Calculated properties

When P42/mnm SnO2(100) on P42/nmc HfO2(001) is calculated with r²SCAN+rVV10 with HSE06 band edges, the valence band lineup (SnO2 measured from HfO2) is 0.196 eV and the conduction band lineup (SnO2 measured from HfO2) is -3.26 eV. When Fdd2 silver(III) oxide (010) on R-3c gallium oxide (01-12) is calculated with r²SCAN+rVV10 with HSE06 band edges, the valence band lineup (Ag2O3 measured from Ga2O3) is 0.850 eV and the conduction band lineup (Ag2O3 measured from Ga2O3) is -2.08 eV.